Computed values

compound  symmetry  theory  result  experiment
Bi2S2Se  R-3m  PET-MAD-S 1.6+D3(BJ) (machine-learned potential)  elastic stiffness constant C44 18.05 GPa; Poisson's ratio ν_H in the Hill approximation 0.275  -
ordered Hf1.5Zr0.5VN3  P-6m2, no. 187  MACE-MPA-0 (machine-learned potential)  elastic stiffness constant C44 104.2 GPa; Poisson's ratio ν_H in the Hill approximation 0.267; polycrystalline longitudinal sound velocity 6.237 km/s; transverse sound velocity v_t of the polycrystalline aggregate 3.515 km/s; elastic-constant Debye temperature T_D 527.1 K  -
CdSc3Zn2  P4/mmm, no. 123  SevenNet-0 (machine-learned potential)  elastic stiffness constant C44 19.55 GPa; Poisson's ratio ν_H in the Hill approximation 0.405; polycrystalline longitudinal sound velocity 4.092 km/s; transverse sound velocity v_t of the polycrystalline aggregate 1.635 km/s; elastic-constant Debye temperature T_D 203.1 K  -
Bi4Se3  R-3m, no. 166  GGA-PBEsol  elastic stiffness constant C44 30.01 GPa; Poisson's ratio ν_H in the Hill approximation 0.289; polycrystalline longitudinal sound velocity 2.860 km/s; transverse sound velocity v_t of the polycrystalline aggregate 1.559 km/s; elastic-constant Debye temperature T_D 167.3 K  -
Ni5PSi  P4/mmm, no. 123  PET-OMat-S (machine-learned potential)  elastic stiffness constant C44 116.0 GPa; Poisson's ratio ν_H in the Hill approximation 0.306; polycrystalline longitudinal sound velocity 6.610 km/s; transverse sound velocity v_t of the polycrystalline aggregate 3.493 km/s; elastic-constant Debye temperature T_D 520.0 K  -
CuMg2Ta  I4/mmm, no. 139  PET-OMat-S (machine-learned potential)  elastic stiffness constant C44 69.09 GPa; Poisson's ratio ν_H in the Hill approximation 0.257; polycrystalline longitudinal sound velocity 4.547 km/s; transverse sound velocity v_t of the polycrystalline aggregate 2.600 km/s; elastic-constant Debye temperature T_D 331.6 K  -
Cl2Cs2I2Mg  I4/mmm, no. 139  GGA-PBEsol  elastic stiffness constant C44 3.06 GPa; largest normal-mode wavenumber at the simulation cell's Brillouin-zone center 222.9 cm^-1; Cs2MgCl4–Cs2MgI4 mixing energy (I4/mmm endmembers as reference) -11.81 meV/atom; Poisson's ratio ν_H in the Hill approximation 0.304; polycrystalline longitudinal sound velocity 2.540 km/s; transverse sound velocity v_t of the polycrystalline aggregate 1.347 km/s  -
InMg2Y3  P4/mmm, no. 123  PET-OMAD-S (machine-learned potential)  elastic stiffness constant C44 42.76 GPa; Poisson's ratio ν_H in the Hill approximation 0.307; polycrystalline longitudinal sound velocity 4.018 km/s; transverse sound velocity v_t of the polycrystalline aggregate 2.122 km/s; elastic-constant Debye temperature T_D 238.0 K  -
Cu4LaPt  P-6m2, no. 187  PET-OMAD-S (machine-learned potential)  elastic stiffness constant C44 32.89 GPa; Poisson's ratio ν_H in the Hill approximation 0.363; polycrystalline longitudinal sound velocity 4.008 km/s; transverse sound velocity v_t of the polycrystalline aggregate 1.857 km/s; elastic-constant Debye temperature T_D 247.6 K  -
BiCd2Li2P  R3m, no. 160  SevenNet-l3i5 (machine-learned potential)  elastic stiffness constant C44 13.10 GPa; Poisson's ratio ν_H in the Hill approximation 0.355; polycrystalline longitudinal sound velocity 2.918 km/s; transverse sound velocity v_t of the polycrystalline aggregate 1.384 km/s; elastic-constant Debye temperature T_D 162.7 K  -
AgSSeY  R-3m, no. 166  MACE-MPA-0 (machine-learned potential)  elastic stiffness constant C44 22.95 GPa; Poisson's ratio ν_H in the Hill approximation 0.368; polycrystalline longitudinal sound velocity 3.824 km/s; transverse sound velocity v_t of the polycrystalline aggregate 1.748 km/s; elastic-constant Debye temperature T_D 204.2 K  -
CrHf2Rh  P4/mmm, no. 123  PET-OMat-S (machine-learned potential)  elastic stiffness constant C44 66.24 GPa; Poisson's ratio ν_H in the Hill approximation 0.322; polycrystalline longitudinal sound velocity 4.356 km/s; transverse sound velocity v_t of the polycrystalline aggregate 2.232 km/s; elastic-constant Debye temperature T_D 289.8 K  -
CuNbPtRh  I-4m2, no. 119  SevenNet-0 (machine-learned potential)  elastic stiffness constant C44 48.68 GPa; Poisson's ratio ν_H in the Hill approximation 0.413; polycrystalline longitudinal sound velocity 4.444 km/s; transverse sound velocity v_t of the polycrystalline aggregate 1.711 km/s; elastic-constant Debye temperature T_D 234.7 K  -
chalcopyrite CuGaS2  -  r²SCAN  elastic stiffness constant C44 54.06 GPa; largest normal-mode wavenumber at the simulation cell's Brillouin-zone center 360.3 cm^-1; Poisson's ratio ν_H in the Hill approximation 0.304; polycrystalline longitudinal sound velocity 5.571 km/s; transverse sound velocity v_t of the polycrystalline aggregate 2.958 km/s; elastic-constant Debye temperature T_D 371.4 K  Debye temperature = 356 K (single crystal)
ordered InP0.25As0.25Sb0.5  I-4, no. 82  GGA-PBEsol  elastic stiffness constant C44 32.29 GPa; Poisson's ratio ν_H in the Hill approximation 0.294; empirical-model Hv 3.664 GPa; polycrystalline longitudinal sound velocity 3.884 km/s; transverse sound velocity v_t of the polycrystalline aggregate 2.097 km/s; elastic-constant Debye temperature T_D 223.2 K  -
ordered Mg0.4Zn0.6O  I-4m2, no. 119  rigid-ion Morse (force field)  elastic stiffness constant C44 63.59 GPa; Poisson's ratio ν_H in the Hill approximation 0.385; polycrystalline longitudinal sound velocity 6.366 km/s; transverse sound velocity v_t of the polycrystalline aggregate 2.756 km/s; elastic-constant Debye temperature T_D 406.6 K  -